{"compound": "WCo3PtNi3", "space_group": "P-4m2", "method": "MACE-MPA-0 (machine-learned potential)", "bulk modulus [GPa]": 218}